Compound, Space group, System, Functional, d_min(F-Co) [Å], Distance between the F atom and the closest Co site of the perfect lattice [Å], Jump length of F [Å]
Co, P63/mmc, "F migration by the interstitial mechanism, ferromagnetic, at the highest saddle for diffusion in three dimensions, F next to 7 Co", RPBE, 1.91, 1.46, 1.53